Nd3HfSb5 (P63/mcm) / PBEsol / PBEsol energy gap between non-f states at the valency found in the Hubbard-I limit 0.0 eV